Computed values

Within DFT-r2SCAN, an O atom (bonded to 1 Ga and 2 Zn; to 1 Ga and 3 Zn without the defect; 1.98 Å from the defect) at interstitial H (charge -1; as a hydroxyl; nearest metals Ga at 2.5 Å, Ga at 2.5 Å, Zn at 2.6 Å, Zn at 3.0 Å and In at 3.3 Å) in amorphous InGaZnO4 (remark: such values missed their lab check; a learned potential made the glass; it may ionize in a larger cell; metals trap two of the electrons, and in HSE06 such forms are almost never as stable as charge +1; includes a lasting rearrangement of the glass) is found to have a quadrupole coupling C_Q of ¹⁷O of 4.09 MHz and a field-gradient asymmetry η of 0.68.